Computed values

formula; symmetry; theory; result
monoclinic Sr4RhBr3; P2/c, No. 13; r²SCAN+rVV10; "partial DOS of Sr 4d states at EF per eV and Sr atom 0.26; partial DOS of Rh 4d states at EF per eV and Rh atom 0.029; partial DOS of Br 4p states at EF per eV and Br atom 0.027"
Ba3Pt7Sn2; R-3m; r2SCAN; "partial DOS of Ba 5d states at EF per eV and Ba atom 0.29; partial DOS of Pt 5d states at EF per eV and Pt atom 0.24; partial DOS of Sn 5s states at EF per eV and Sn atom 0.048; partial DOS of Sn 5p states at EF per eV and Sn atom 0.35"
Mn3Pt4Zn; Pmmm; r2SCAN; "partial DOS of Mn 3d states at EF per eV and Mn atom 0.091; partial DOS of Pt 5d states at EF per eV and Pt atom 0.087; partial DOS of Zn 3d states at EF per eV and Zn atom 0.008"
orthorhombic HoMnGe; Pnma, No. 62; r2SCAN; "partial DOS of Ho 5d states at EF per eV and Ho atom 1.11; partial DOS of Mn 3d states at EF per eV and Mn atom 0.89; partial DOS of Ge 4s states at EF per eV and Ge atom 0.012; partial DOS of Ge 4p states at EF per eV and Ge atom 0.17"
tetragonal SrRhZn; P4/nmm, No. 129; r2SCAN; "partial DOS of Sr 4d states at EF per eV and Sr atom 0.41; partial DOS of Rh 4d states at EF per eV and Rh atom 0.27; partial DOS of Zn 3d states at EF per eV and Zn atom 0.006"
orthorhombic NbRhAs2; Pnma, No. 62; r2SCAN; "partial DOS of Nb 4d states at EF per eV and Nb atom 0.70; partial DOS of Rh 4d states at EF per eV and Rh atom 0.51; partial DOS of As 4s states at EF per eV and As atom 0.019; partial DOS of As 4p states at EF per eV and As atom 0.19"
rhombohedral Zr3TiNb3N8; R-3m, No. 166; r2SCAN; "partial DOS of Zr 4d states at EF per eV and Zr atom 0.41; partial DOS of Ti 3d states at EF per eV and Ti atom 1.15; partial DOS of Nb 4d states at EF per eV and Nb atom 0.87; partial DOS of N 2p states at EF per eV and N atom 0.13"
tetragonal Hf4FeRh3; P4/mmm, No. 123; r2SCAN; "partial DOS of Hf 5d states at EF per eV and Hf atom 0.52; partial DOS of Fe 3d states at EF per eV and Fe atom 0.34; partial DOS of Rh 4d states at EF per eV and Rh atom 0.53"
Sc2Ni3Si5; Ibam; r2SCAN; "partial DOS of Sc 3d states at EF per eV and Sc atom 0.42; partial DOS of Ni 3d states at EF per eV and Ni atom 0.24; partial DOS of Si 3p states at EF per eV and Si atom 0.16"
tetragonal CeFe9Si4; I4/mcm, No. 140; r2SCAN; "partial DOS of Ce 5d states at EF per eV and Ce atom 0.62; partial DOS of Ce 4f states at EF per eV and Ce atom 2.26; partial DOS of Fe 3d states at EF per eV and Fe atom 0.60; partial DOS of Si 3p states at EF per eV and Si atom 0.38"
Cu5Ge2; R3m; r2SCAN; "partial DOS of Cu 3d states at EF per eV and Cu atom 0.11; partial DOS of Ge 4s states at EF per eV and Ge atom 0.069; partial DOS of Ge 4p states at EF per eV and Ge atom 0.49"
orthorhombic Y2PdAu3; Pmm2, No. 25; r2SCAN; "partial DOS of Y 4d states at EF per eV and Y atom 0.83; partial DOS of Pd 4d states at EF per eV and Pd atom 0.14; partial DOS of Au 5d states at EF per eV and Au atom 0.055"
monoclinic RbLiPaTe4; P21/m, No. 11; r²SCAN+rVV10; "partial DOS of Pa 6d states at EF per eV and Pa atom 0.043; partial DOS of Pa 5f states at EF per eV and Pa atom 0.71; partial DOS of Te 5s states at EF per eV and Te atom 0.004; partial DOS of Te 5p states at EF per eV and Te atom 0.074"
orthorhombic Y4Pt3Ga; Pmm2, No. 25; r2SCAN; "partial DOS of Y 4d states at EF per eV and Y atom 0.80; partial DOS of Pt 5d states at EF per eV and Pt atom 0.13; partial DOS of Ga 4s states at EF per eV and Ga atom 0.027; partial DOS of Ga 4p states at EF per eV and Ga atom 0.60"
YbHgPb; P63/mmc; r2SCAN; "partial DOS of Yb 5d states at EF per eV and Yb atom 0.58; partial DOS of Yb 4f states at EF per eV and Yb atom 0.63; partial DOS of Hg 5d states at EF per eV and Hg atom 0.042; partial DOS of Pb 6s states at EF per eV and Pb atom 0.030; partial DOS of Pb 6p states at EF per eV and Pb atom 0.68"
ZrNbCr; Imma; r2SCAN; "partial DOS of Zr 4d states at EF per eV and Zr atom 0.94; partial DOS of Nb 4d states at EF per eV and Nb atom 0.75; partial DOS of Cr 3d states at EF per eV and Cr atom 0.62"
orthorhombic CaMnTa2N4; Cmcm, No. 63; r2SCAN; "partial DOS of Ca 3d states at EF per eV and Ca atom 0.008; partial DOS of Mn 3d states at EF per eV and Mn atom 0.086; partial DOS of Ta 5d states at EF per eV and Ta atom 0.097; partial DOS of N 2p states at EF per eV and N atom 0.019"
Co4Ni7Pt; P-1; r2SCAN; "partial DOS of Co 3d states at EF per eV and Co atom 0.77; partial DOS of Ni 3d states at EF per eV and Ni atom 0.77; partial DOS of Pt 5d states at EF per eV and Pt atom 0.45"
orthorhombic TiTa2Ir3; Cmmm, No. 65; r2SCAN; "partial DOS of Ti 3d states at EF per eV and Ti atom 1.11; partial DOS of Ta 5d states at EF per eV and Ta atom 0.70; partial DOS of Ir 5d states at EF per eV and Ir atom 0.32"
rhombohedral SrPd2Pt; R-3m, No. 166; r2SCAN; "partial DOS of Sr 4d states at EF per eV and Sr atom 0.16; partial DOS of Pd 4d states at EF per eV and Pd atom 0.78; partial DOS of Pt 5d states at EF per eV and Pt atom 0.95"
cubic Ba4SrSb3O12; Im-3m, No. 229; r2SCAN; "partial DOS of Ba 5d states at EF per eV and Ba atom 0.003; partial DOS of Sr 4d states at EF per eV and Sr atom 0.052; partial DOS of Sb 5s states at EF per eV and Sb atom 0.27; partial DOS of Sb 5p states at EF per eV and Sb atom 0.042; partial DOS of O 2p states at EF per eV and O atom 0.080"
Ca4Bi2Sb; I-42d; r²SCAN+rVV10; "partial DOS of Ca 3d states at EF per eV and Ca atom 0.30; partial DOS of Bi 6s states at EF per eV and Bi atom 0.006; partial DOS of Bi 6p states at EF per eV and Bi atom 1.27; partial DOS of Sb 5s states at EF per eV and Sb atom 0.005; partial DOS of Sb 5p states at EF per eV and Sb atom 0.87"
Tm2Mo2C3; C2/m; r2SCAN; "partial DOS of Tm 5d states at EF per eV and Tm atom 0.31; partial DOS of Mo 4d states at EF per eV and Mo atom 0.61; partial DOS of C 2p states at EF per eV and C atom 0.12"
rhombohedral Ca2Au15Bi2; R-3m, No. 166; r2SCAN; "partial DOS of Ca 3d states at EF per eV and Ca atom 0.25; partial DOS of Au 5d states at EF per eV and Au atom 0.092; partial DOS of Bi 6s states at EF per eV and Bi atom 0.045; partial DOS of Bi 6p states at EF per eV and Bi atom 0.58"